DFT results

| formula | case | functional | remark | reaction enthalpy at 298 K [eV] |
|---|---|---|---|---|
| reaction 3/2 [RhCl(CO)2]2(g) + 11/4 Si2H6(g) → Rh3Si4(s) + 3/2 SiCl2(g) + 6 CO(g) + 33/4 H2(g) | - | CCSD(T) with measured sublimation enthalpies and rev-vdW-DF2's formation energy of the solid | - | -3.88 |
| reaction Ru(CH2CHCHCH2)(PhEt)(g) → Ru(s) + PhEt(g) + CH2CHCHCH2(g) | PhEt: ethylbenzene | ωB97M-V with measured sublimation enthalpies | this method missed its lab check | -1.10 |
| the reaction Mo(CH2CHCHCH2)3(g) + 3/2 NH3(g) → Mo(s) + 21/4 C2H4(g) + 3/2 HCN(g) | - | ωB97M(2) with measured sublimation enthalpies | the same calculation in ωB97M-V missed its lab check | 2.33 |
| reaction Rh(acac)(CO)2(g) + 1/2 H2(g) → Rh(s) + CH3CCH(g) + CH2CO(g) + 2 CO(g) + H2O(g) | acac: acetylacetonate | ωB97M(2) with measured sublimation enthalpies | the same calculation in ωB97M-V missed its lab check | 3.55 |
| reaction NiCp(NO)(g) + 4 SiHCl3(g) + 4 H2(g) → NiSi(s) + CpH(g) + 3 SiCl2(g) + 6 HCl(g) + NH3(g) + H2O(g) | - | ωB97M(2) with measured sublimation enthalpies and rev-vdW-DF2's formation energy of the solid | the same calculation in ωB97M-V missed its lab check | 5.58 |
| reaction 3 IrH(PF3)4(g) + 5 SiH4(g) → Ir3Si5(s) + 12 PF3(g) + 23/2 H2(g) | - | ωB97M-V with measured sublimation enthalpies and rev-vdW-DF2's formation energy of the solid | this method missed its lab check | 1.55 |
| the reaction MoCl4(g) + 3 SiH3N(CH3)2(g) → MoSi2(s) + SiCl4(g) + 3 CH3NCH2(g) + 6 H2(g) | - | CCSD(T) with measured sublimation enthalpies and rev-vdW-DF2's formation energy of the solid | - | -1.66 |
| the reaction TaCp(CO)4(g) + 3 AlH3(N(CH3)3)(g) → Al3Ta(s) + CpH(g) + 3 N(CH3)3(g) + 4 CO(g) + 4 H2(g) | - | ωB97M(2) with measured sublimation enthalpies and rev-vdW-DF2's formation energy of the solid | the same calculation in ωB97M-V missed its lab check | 2.26 |